Simulation summary

Task: estimate the HSE06 hybrid DFT result for RaCu2Cl6 (space group Immm, No. 71) (on the lattice of RaAg2Cl6) (remark: doubtful: it relaxed to a cell whose proportions differ from the given one's by over 8%).
Answer: computed band gap 0.00 eV

Task: estimate the r2SCAN meta-GGA result for Hg3NCl3 (space group Pm).
Answer: formation energy -0.22 eV/atom

Q: What does rVV10 give for SnTeSe4 (space group C2/m, No. 12)?
A: The frequency of the lowest Γ-point optical mode (negative values denote imaginary frequencies) is 46.93 cm-1.

Task: estimate the HSE06 hybrid DFT result for TaTiW4Mo2 (space group P-4m2, No. 115) (remark: doubtful: it includes the strain energy of another functional's geometry).
Answer: formation energy -0.09 eV/atom

Q: What does DFT-LDA give for YScGe2O7 (space group C2, No. 5) (remark: doubtful: it includes the strain energy of another functional's geometry)?
A: The formation energy is -2.89 eV/atom.

Q: What does rMS-RPBEl give for Cs2Rb2AuI3 (space group Cmmm)?
A: The volume is 61.3 A^3/atom.

Task: estimate the MACE-MPA-0+D3(BJ) (machine-learned potential) result for RbAgBr2 (space group P4/nmm, No. 129).
Answer: volume 33.7 A^3/atom

Q: What does PET-OMat-S (machine-learned potential) give for ScIrGa5 (space group P4/mmm, No. 123) (remark: without LO-TO splitting)?
A: The highest-frequency Γ mode without LO–TO splitting is 239 cm-1.

Q: What does DFT (PBEsol) give for CaHe2ZrF6 (space group Fm-3m, No. 225) (remark: doubtful)?
A: The hole effective mass (harmonic mean over directions) is 4.559 mₑ.

Q: What does r2SCAN meta-GGA give for LaInSe2 (space group P21/m, No. 11)?
A: The volume is 27.0 A^3/atom.

Task: estimate the PET-OMat-S (machine-learned potential) result for Mg2Rh3In (space group Cmmm, No. 65) (-2.25% uniaxial strain along [100], other dimensions held).
Answer: frequency of the lowest Γ-point optical mode (negative values denote imaginary frequencies) 80.24 cm-1

Q: What does r2SCAN meta-GGA give for LaGaO3 (space group P63/mmc, No. 194) (remark: without LO-TO splitting)?
A: The highest-frequency Γ mode without LO–TO splitting is 760 cm-1.

Q: What does DFT (PBEsol) give for Ca3La2 (space group R-3m, No. 166) (at 6 GPa)?
A: The mean density of states in a window of roughly ±0.2 eV centred on EF is 1.371 states/eV per atom.

Task: estimate the DFT (PBEsol) result for CaRuCdH6 (space group Cm, No. 8) (on the lattice of BaRuCdH6).
Answer: frequency of the lowest Γ-point optical mode (negative values denote imaginary frequencies) 98.58 cm-1, average electronic part of the relative permittivity 5.259 and polarization-averaged long-wavelength refractive index 2.293

Task: estimate the r2SCAN meta-GGA result for ZrTaRu2 (space group Fm-3m, No. 225) (remark: doubtful: two programs disagree under PBEsol).
Answer: λe-ph 0.812

Task: estimate the HSE06 hybrid DFT result for Y3Zn (space group P4/mmm, No. 123) (remark: doubtful: it includes the strain energy of another functional's geometry).
Answer: formation energy -0.18 eV/atom

Q: What does r2SCAN meta-GGA give for CuHfO3 (space group R3c, No. 161)?
A: The ρ is 8.519 g/cm³, the average nearest-neighbor distance is 2.041 Å, the length of lattice vector a is 5.219 Å, the length of lattice vector c is 14.38 Å and the ⟨d⟩ from the Cu site to its 3 NNs is 2.045 Å.

Task: estimate the PBEsol+D3(BJ) result for SiGeCl4 (space group Pmn21, No. 31) (+3% biaxial strain in the (100) plane, other dimensions held).
Answer: computed lowest direct band-gap energy E_dir 1.929 eV

Q: What does DFT (PBEsol) give for Rh4Bi4Se3S (space group R3, No. 146) (+1.6% uniaxial strain along [11-20], other dimensions held)?
A: The strain energy per atom is 3.099 meV per atom and the uniaxial stress (+ tensile, − compressive) is 3.017 GPa.

Task: estimate the TM result for Cs4Sr4AsPBi2 (space group I4mm).
Answer: volume 43.9 A^3/atom

Q: What does HSE06 hybrid DFT give for Ca2Co2BSi (space group Immm, No. 71) (-3% biaxial strain in the (100) plane, other dimensions held)?
A: The mean density of states in a window of roughly ±0.2 eV centred on EF is 0.289 states/eV per atom, the strain energy per atom is 22.81 meV per atom and the average in-plane stress (tensile positive) is -7.409 GPa.

Task: estimate the HSE06 hybrid DFT result for CaAlSi (space group I41md, No. 109) (remark: doubtful: it includes the strain energy of another functional's geometry).
Answer: formation energy -0.38 eV/atom

Task: estimate the HSE06 hybrid DFT result for Sn3GeRuP4 (space group P1, No. 1).
Answer: ρ 5.797 g/cm³, average nearest-neighbor distance 2.436 Å, length of lattice vector a 5.306 Å, lattice parameter b 6.011 Å, length of lattice vector c 6.665 Å and average distance d_avg from Ge to the 4 nearest atoms 2.452 Å

Task: estimate the r²SCAN+SOC result for α′-Ag3In (space group Pm-3m).
Answer: mean density of states in a window of roughly ±0.2 eV centred on EF 0.289 states/eV per atom and average electron speed at the Fermi level 12.59 10⁵ m/s

Q: What does TASK give for LiTlSSe (space group I212121, No. 24)?
A: The hole effective mass (harmonic mean over directions) is 0.623 mₑ.

Task: estimate the DFT-LDA result for P (space group Amm2, No. 38) (+1% biaxial strain in the (001) plane).
Answer: computed lowest direct band-gap energy E_dir 0.978 eV
In the lab, unstrained P (black phosphorus, Cmce) shows a band gap of 0.3 eV (bulk).

Task: estimate the DFT (PBEsol) result for GaAlB2Sb4 (space group Pmm2, No. 25) (+2% biaxial strain in the (001) plane).
Answer: volume 23.5 A^3/atom

Task: estimate the EV93 result for Ca4Au2SbP (space group P2/m, No. 10) (on the lattice of Ca4Au2AsP).
Answer: computed band gap 0.00 eV

Task: estimate the DFT (PBEsol) result for Ti6CN5 (space group P-6m2, No. 187).
Answer: bulk modulus 266 GPa

Q: What does r2SCAN meta-GGA give for Al4SbAsBi2 (space group I-4, No. 82)?
A: The conduction-band effective mass is 0.07 mₑ.

Task: estimate the r2SCAN meta-GGA result for stannite Cu2ZnGeTe4 (-4.5% uniaxial strain along [110], other dimensions held).
Answer: strain energy per atom 17.33 meV per atom and uniaxial stress (+ tensile, − compressive) -4.715 GPa

Task: estimate the DFT (PBEsol) result for LuIn2GaN4 (space group P3m1).
Answer: Debye temperature derived from elastic moduli 357.4 K